Calculated properties

compound & symmetry & case & functional & calculated energy band gap [eV] \\
\hline
MoW$_3$Se$_6$Te$_2$ & Pmm2 & under +4.5% shear between [010] and [001] & HSE06@PBE & 1.3 \\